First-principles data

HSE run on ordered Zr₀.₇₅Ti₀.₂₅O₂ (space group I4̄2m) finished: theoretical band gap = 5.18 eV
r²SCAN run on Zn3Hg2STe4 (space group R3m) finished: elastic constant C44 = 17.17 GPa, Poisson's ratio (Hill average) = 0.331, longitudinal speed of sound in a polycrystal = 3.328 km/s, transverse speed of sound in a polycrystal = 1.673 km/s, elastic Debye temperature = 181.1 K
r²SCAN run on BaLaPSe (space group R3m), on the lattice of SrLaPSe finished: theoretical smallest direct gap = 1.105 eV
GGA-PBEsol run on GaB4N3P2 (space group R3m) finished: volume = 9.3 Å³/atom
SevenNet-0 (machine-learned potential) run on CoNiP₄W₂ (space group P3̄m1) finished: formation energy = -0.51 eV/atom
GGA-PBEsol run on Y2Sc2BiSe3 (space group Cmmm) finished: volume = 23.1 Å³/atom
HSE run on As₂BiLa₄Sb (space group P2/m), -2.4% [100] uniaxial strain finished: theoretical band gap = 0.00 eV
SCAN+rVV10 run on DySiZn (space group P6̄m2) finished: volume = 19.3 Å³/atom
r²SCAN+SOC run on Co₂FePb (space group Fm3̄m), at the lattice parameters of FeCo₂Ga finished: net magnetic moment = 1.45 μB/atom
LAK run on Ge₂NiPt₂ (space group P4/mbm), under 5 GPa pressure finished: theoretical band gap = 0.00 eV
HSE06+D3(BJ) run on C₁₂H₁₀Cl₂ZnN₂O₄ (space group P1̄) finished: theoretical band gap = 3.65 eV
r²SCAN run on GaNb₂Si (space group P6₃/mmc) finished: density = 6.686 g/cm³, mean distance to the nearest neighbour = 2.553 Å, lattice constant a = 3.542 Å, mean distance from the Nb site to its 6 nearest neighbours = 2.614 Å
optB86b-vdW run on Fe₂Mn (space group Immm) (remark: not the ground state; doubtful) finished: density of states within about 0.2 eV of the Fermi level = 1.333 states/eV per atom, mean Fermi velocity = 2.935 10⁵ m/s, spin polarisation near the Fermi level = -8.95 %, largest spin moment on one atom = 1.336 μB
SevenNet-l3i5 (machine-learned potential) run on AlCu₃Ni (space group I4mm) finished: volume = 12.2 Å³/atom
LDA run on W2Ta3Ni (space group P4/mmm) finished: density of states within about 0.2 eV of the Fermi level = 0.918 states/eV per atom
HSE run on PTi₃ (space group I4̄) finished: density of states within about 0.4 eV of the Fermi level = 0.493 states/eV per atom